Computed values

Within r2SCAN, Cu4HfSe4 (space group I-42m) is found to have an electron Frohlich coupling of 0.187, an electron polaron binding of 4.5 meV, an electron polaron mass of 0.31 m_e, a hole Frohlich coupling of 0.352, a hole polaron binding of 8.4 meV and a hole polaron mass of 1.1 m_e. Within r2SCAN+rVV10 and r2SCAN, Al4SbAs3 (space group P-43m) is found to have an electron Frohlich coupling of 0.155, an electron polaron binding of 7.3 meV, an electron polaron mass of 0.22 m_e, a hole Frohlich coupling of 0.245, a hole polaron binding of 12 meV and a hole polaron mass of 0.52 m_e. monoclinic CaBiO2F (space group P21/m) was studied in r2SCAN, where its electron Frohlich coupling equals 2.96, its electron polaron binding equals 164 meV, its electron polaron mass equals 2.0 m_e and its mean longitudinal polar phonon equals 53 meV. rhombohedral K4CdBr6 (space group R-3c) was studied in r2SCAN+rVV10 and r2SCAN, where its electron Frohlich coupling equals 3.27, its electron polaron binding equals 68 meV, its electron polaron mass equals 0.88 m_e and its mean longitudinal polar phonon equals 20 meV. Within r2SCAN, rhombohedral BiGaO3 (space group R3c) is found to have an electron Frohlich coupling of 1.76, an electron polaron binding of 110 meV, an electron polaron mass of 0.77 m_e and a mean longitudinal polar phonon of 61 meV. monoclinic Sr2Ti6O11N2 (space group Cm) was studied in r2SCAN, where its electron Frohlich coupling equals 5.76, its hole Frohlich coupling equals 5.76 and its mean longitudinal polar phonon equals 74 meV. Within r2SCAN, monazite-type YPO4 is found to have an electron Frohlich coupling of 4.38, an electron polaron binding of 287 meV and a mean longitudinal polar phonon of 62 meV. Na4Al3Ge3O12Br sodalite was studied in r2SCAN, where its electron Frohlich coupling equals 2.71, its electron polaron binding equals 143 meV, its electron polaron mass equals 0.80 m_e, its hole Frohlich coupling equals 15.6 and its mean longitudinal polar phonon equals 51 meV.